Computed values

amorphous SiO2 with 4.1 OH per nm², band of the symmetric C-H stretch of CH2 bonded to C and Si (one mode per cell) at the reacting site after the step O-H* + Si(nPr)(OMe)3 → O-Si(nPr)(OMe)2* + MeOH, 1.5 nm² cell by r2SCAN+rVV10 (remark: one small patch, and a learned potential made the glass; the product may have lower forms) → ⟨d⟩ of the stretching bonds 1.099 Å, Cartesian interatomic force constant along the bond 28.7 eV/Å²
clean Si(111)-2×2 with adatoms, band of the antisymmetric C-H stretch of CH3 bonded to Si (2 modes per cell) at the reacting site after the step SiH3CH3(g) → SiH2CH3* + H* (at an adatom and the nearest rest atom (bare Si and bare Si)), in-plane cell area of 1.5 nm² by rev-vdW-DF2 (remark: the product may have lower forms) → ⟨d⟩ of the stretching bonds 1.102 Å